{"formula": "Al5Sb3Se3", "sg": "Pmm2, No. 25", "case": "ε = +2.4% along [010], all other strain components zero", "xc": "HSE06", "conduction-band effective mass [m_0]": 0.22}
{"formula": "Ir5Pd", "sg": "P4/mmm, No. 123", "xc": "GAM", "computed band gap [eV]": 0.00}